Computed values

Within TPSSh, Cd on the vanadium site (Cd_V) in tetragonal scheelite bismuth vanadate (1 in 4) (remark: doubtful: a hybrid seldom loses a moment, so this one has probably kept a false state from its start) is found to have a calculated largest gap near EF of 1.097 eV, a calculated HOMO-LUMO energy gap ΔEHL of 0.000 eV, a M_tot per cell of 0.000 Bohr magnetons and a largest local magnetic moment (spin contribution) of 0.000 Bohr magnetons.
an AgO8P3(110) slab (C2/m) (8.2 Å film) was studied in mBEEF, where its E_vac − E_VBM equals 6.80 eV.
Within HSE, a film with its surfaces parallel to the (111) planes of Sn3Yb (about 11 Å thick, with Pb for the outermost Sn) (remark: 4f levels left out) is found to have a calculated band gap of 0.00 eV.
Within LDA (VWN), the (001) surface of ScAu2Si (Cmcm) (13.9 Å film) is found to have a density of states within about 0.2 eV of the Fermi energy of 0.493 states/eV per atom.
ordered Hf0.75Ti0.25Bi (Pmmn) was studied in rVV10, where its wavenumber of the lowest-lying optical phonon at the Brillouin zone centre (negative if imaginary) equals 31.78 1/cm.
an AlCoRhRu(11-20) slab (P3m1) (8.2 Å film) was studied in r²SCAN+rVV10, where its net spin moment equals 0.85 μB/atom.
Within r²SCAN, neutral O at an interstitial site (O_i) in ordered BaIn0.5Ga3.5 (P-4m2) (30-atom cell) is found to have a maximum host-atom displacement Δr_max of 0.404 Å.
Within LAK, a neutral missing Ge atom (VGe) in GaGeY (P3m1) (24-atom cell) is found to have a density of states within about 0.4 eV of the Fermi energy of 0.311 states/eV per atom.
Within r²SCAN+D3(BJ), V substituting for W (site 2 of 3) in W3ReS2Se6 (Pm) (1 in 6) is found to have a density of states within about 0.4 eV of the Fermi energy of 0.272 states/eV per atom.
Au3CuZn7 (Cm) was studied in r²SCAN, where its ΔHf equals -0.16 eV/atom.
A film with its surfaces parallel to the (100) planes of Al3Ti2 (about 8 Å thick ({110} on the underlying cubic axes)) was studied in r²SCAN, where its vacuum work function equals 3.66 eV.
Co substituting for B in wurtzite BP (P63mc) (1 in 24) was studied in DFT-LDA (remark: doubtful: it includes the strain energy of another functional's geometry), where its ΔE_sub equals 2.50 eV.
Within HSE, neutral Zn on the Ni site (ZnNi) (site 2 of 2) in Ni6SnZn (P-6m2) (24-atom cell) is found to have a density of states within about 0.4 eV of the Fermi energy of 0.325 states/eV per atom and a largest local magnetic moment (spin contribution) of 0.762 Bohr magnetons.
Within r²SCAN, Cr on the vanadium site (Cr_V) in BrCl5Rb2V (I4mm) (1 in 4) is found to have a M_tot per cell of 5 Bohr magnetons.
Within r²SCAN-L, GeILa (P-3m1) is found to have a density of states within about 0.4 eV of the Fermi energy of 0.310 states/eV per atom.
Within optB88-vdW, an Al3In2RhY3(10-10) slab (P-62m) (18.5 Å film) (remark: doubtful: it includes the strain energy of another functional's geometry) is found to have a specific surface energy of 1.25 J/m².
Cd2GeP4Pb (I-4) was studied in HSEsol (remark: doubtful: it includes the strain energy of another functional's geometry), where its formation energy referenced to the I-42d phases of CdGeP2 and CdPbP2 equals 4.281 meV/atom.
FeLiO6Ti2 (R3) was studied in WC (remark: not the ground state), where its net spin moment equals 0.50 μB/atom.
Al substituting for B in Ni2B (I4/mcm) (25% Al) was studied in r²SCAN (remark: doubtful: the k-mesh, or the interpolation on it, may be too coarse), where its density of states within about 0.4 eV of the Fermi energy equals 0.632 states/eV per atom.
BaO3Sr2 (Immm) was studied in GGA-PBEsol (remark: doubtful), where its average electron effective mass equals 0.50 mₑ.
a LiO3Ru(001) slab (P21/m) (7.1 Å film) was studied in r²SCAN+rVV10, where its vacuum work function equals 5.92 eV.
Within DFT-LDA, a NiPdSnTi(110) slab (F-43m) (11.0 Å film) (remark: doubtful: it includes the strain energy of another functional's geometry) is found to have a specific surface energy of 1.65 J/m².
Within HSE, Rh on the In site (RhIn) in thortveitite-type indium disilicate (1 in 8) is found to have a cell parameter a of 6.590 Å, a b of 8.599 Å, a c of 4.692 Å, an average distance from the impurity site to the 6 nearest atoms of 2.057 Å and a change in average atomic volume of -1.519 %.
Within GGA-PBEsol, neutral S on the Br site (SBr) in Bi2BrS4Sc (C2/m) (48-atom cell) (remark: doubtful: it relaxed to a cell whose proportions differ from the given one's by over 8%) is found to have a M_tot per cell of 1 Bohr magnetons and a largest local magnetic moment (spin contribution) of 0.636 Bohr magnetons.